Computed values

When a surface O atom (bonded to H and Si, and to Y of the adsorbate; 0.1 Å above the adsorbate-free surface's top heavy atom) beside intact adsorbed Y(MeCp)3 on α-cristobalite SiO2(101) with 4.9 single silanols per nm² (coverage 0.61 per nm²) is calculated with PBEsol ΔSCF on r2SCAN+rVV10 geometries (remark: its lab check passed, but had no case like this), the core-level O 1s binding energy (from the vacuum level of the adsorbate-free surface, calibrated to one measured line) is 538.56 eV and the core-level O 1s binding-energy shift (relative to the substrate's own line) is 0.62 eV. When a pair of neutral Pd and Au atoms in vacuum (collision treated classically, repulsive wall only, lowest state found, as a function of relative translational energy) is calculated with scalar-relativistic MP2 (remark: not checked against measurements), the momentum-transfer cross section (at 100 eV) is 5.45 Å². We ran ωB97M-V//PBE0-D3(BJ) on the gas-phase reaction Ta(NEt2)5 + NH3 → Ta(NH2)(NEt2)4 + HNEt2 (remark: not checked against measurements; the barrier from the reactants' complex may be much higher) and found that its activation enthalpy at 298 K (one step, from separated reactants) is 32.3 kJ/mol, its Gibbs energy of activation at 298 K and 1 bar (one step, from separated reactants) is 84 kJ/mol, its Gibbs energy of activation at 500 K and 1 bar (one step, from separated reactants) is 118 kJ/mol and its Gibbs energy of activation at 700 K and 1 bar (one step, from separated reactants) is 152 kJ/mol. We ran PBEsol (partly with r2SCAN force constants) + T-matrix and Boltzmann transport on C-site Fe (FeC) in 4H-SiC (polytype 4H, Fe relaxed away from the quasi-cubic C position, resembling a vacancy–interstitial pair, 1×10²⁰ neutral defects per cm³) (remark: the same calculation in r2SCAN missed its lab check; from a small supercell, whose images affect the defect strongly) and found that its mean phonon-defect scattering rate (2 THz) is 0.98 ns⁻¹, its mean phonon-defect scattering rate (3 THz) is 15 ns⁻¹, its mean phonon-defect scattering rate (4 THz) is 200 ns⁻¹, its mean phonon-defect scattering rate (6 THz) is 200 ns⁻¹, its mean phonon-defect scattering rate (8 THz) is 150 ns⁻¹ and its mean phonon-defect scattering rate (12 THz) is 150 ns⁻¹. We ran transition-state theory on HSE06-D3(BJ)//r2SCAN+rVV10 on the reaction OH* + PhPO3H2 → C6H6O3P* + H2O (PhPO3H2 = phenylphosphonic acid) on a-Al$_2$O$_3$ with an OH site density of 7.2 sites/nm² (in-plane cell area 1.11 nm², pressure of the gas 10 Pa) (remark: r2SCAN+rVV10 missed its lab check on sticking probabilities; includes a surface proton's move; one patch of a glass that a learned potential made; the slab has a lower form; with estimated vibrations) and found that its log10 of the net rate per site in s⁻¹, ignoring competing reactions (150 °C) is 4.0, its log10 of the net rate per site in s⁻¹, ignoring competing reactions (250 °C) is 4.3, its log10 of the net rate per site in s⁻¹, ignoring competing reactions (350 °C) is 4.2 and its log10 of the net rate per site in s⁻¹, ignoring competing reactions (450 °C) is 4.2. We ran HSE06 on r2SCAN geometries on an In atom (bonded to 5 O; 3.57 Å from the defect) at an O vacancy holding one H (charge +1; as H on metal; the missing O was bonded to 2 In and 2 Zn; nearest metals In at 2.2 Å, Zn at 2.3 Å, Zn at 3.2 Å, In at 3.3 Å and Ga at 3.5 Å) in amorphous InGaZnO$_4$ with a low mass density of 5.24 g cm⁻³ (remark: such values missed their lab check, which had only other elements; a learned potential made the glass; includes a lasting rearrangement of the glass; the sign means little, as η is near 1) and found that its quadrupole coupling C_Q of ¹¹⁵In is 250 MHz. When polar orthorhombic (Pca21) HfO2 with In on 12.5% of the cation sites and Ta on 12.5% of the cation sites (stress-free, one quasi-random Hf24In4Ta4O64 cell) is calculated with r2SCAN+rVV10, the effective coordination number of O is 3.3 and the mean bond length of O is 2.120 Å. When a substitutional nitrogen impurity (N_O) in an amorphous oxide of In and Ga in the atomic ratio 1:1 (O site originally coordinated by two Ga at 1.84 and 1.86 Å and one In at 2.08 Å) is calculated with HISS (remark: a learned potential made the glass; not checked against measurements, and a related check on crystals missed; one site in one model), the reaction energy of filling the O vacancy (negative if favourable) (from ½N2, charge 0 when empty and -1 when filled, Fermi level at the conduction band minimum) is -0.12 eV and the reaction energy of filling the O vacancy (negative if favourable) (from ½N2, charge +2 when empty and -1 when filled, Fermi level at the conduction band minimum) is 0.21 eV.